Computed values

sinoite (disilicon dinitride oxide), (010) face, 8.3 Å film | HSE06 | E_vac − E_CBM 3.07 eV
NbS4Se4W3 in Pm, monoclinic, neutral vacant Se site (Va_Se) (site 1 of 4), 24-atom cell | PBE+D3(BJ) (remark: doubtful) | DOS near E_F (about ±0.4 eV) 0.288 states/eV per atom
sodium tetrahydridoborate (NaBH4) in P4_2/nmc, tetragonal, (001) face, 5.8 Å film | HSE06 | E_vac − E_CBM 0.82 eV
Ga2SeS, neutral S-on-Se antisite in a sheet, 32-atom cell, from the pure elements | PET-OMat-S (machine-learned potential) | E_form -0.13 eV
tantalum(IV) carbide (TaC), slab cut parallel to the (11-20) plane, about 8 Å thick | PW91 | WF 4.07 eV
CHfSiTi in Pmn2_1, orthorhombic | SevenNet-0 (machine-learned potential) (remark: doubtful: it relaxed to a cell whose proportions differ from the given one's by over 8%) | bulk modulus B_0 146 GPa
Fe3Ni2 in Immm | MEAM (force field) (remark: doubtful: it relaxed to a cell whose proportions differ from the given one's by over 8%) | bulk modulus B_0 173 GPa; vs experiment: Fe0.60Ni0.40 (alloy, Fm-3m): bulk modulus 129 GPa (paramagnetic-state modulus)
(10-10)-oriented Fe2P-type GePt2 surface, 5.9 Å film | PBE | DOS near E_F (about ±0.2 eV) 0.421 states/eV per atom
calcium gallium aluminum antimonide (Ca3GaAl2Sb) in Imm2, orthorhombic, (100) face, 4.3 Å film | r²SCAN+D3(BJ)-ATM | WF 3.64 eV
hafnium(III) nitride (HfN) in P6_3/mmc, hexagonal | BLYP | DOS near E_F (about ±0.2 eV) 0.255 states/eV per atom
ordered Al0.5In0.5N in P-4m2, tetragonal | PBE0 | calculated electronic band gap 3.00 eV; vs experiment: Al0.5In0.5N (alloy, wurtzite, P63mc): optical gap 2.56 eV (film, sputtered on sapphire, degenerate n-type 10^20-10^21 cm-3, Burstein-Moss shifted)
AlB3Sb2As2 in Pm | MACE-MPA-0 (machine-learned potential) | G_VRH 36.18 GPa | VRH-averaged elastic modulus E 95.33 GPa | frequency of the highest optical mode at Γ in the computed cell 486.0 cm-1 | ΔH_mix relative to B2SbAs (R3m) and Al2SbAs (R3m) 152.1 meV/atom | ν_VRH 0.317 | H_V (empirical estimate) 5.463 GPa